free-standing (111) slab of polar orthorhombic (Pca21) HfO2 with 6 cation layers, polar c axis, 1×2 supercell, 2 OH⁻ adsorbed on the positive surface and as many H⁺ on the negative, 2 La substituting for Hf and 1 O vacancy, all per 90 Å² cell, dopants in the central layers | r2SCAN+rVV10 (remark: not checked against measurements) | average effective coordination number of La 7.6 | avg. bond length (La) 2.447 Å | average Bader charge of La 2.13 e | shortest La–La distance 3.50 Å | shortest La–vacancy distance d(La–V_O) 1.88 Å | average change in bond vectors far from the dopants 0.08 Å